First-principles data

We ran DFT (r2SCAN) on the oxygen interstitial in zirconium(IV) carbide (space group Fm3̄m, #225) (O pushes one C aside and takes its lattice position, O₂ atmosphere at 1 bar, barring compound formation) (remark: not checked against measurements; beyond the dilute limit, so only a formal value) and found that its log10 of the solubility in O atoms per host atom (100 °C) is 14.7, its log10 of the solubility in O atoms per host atom (400 °C) is 6.7 and its log10 of the solubility in O atoms per host atom (800 °C) is 3.0.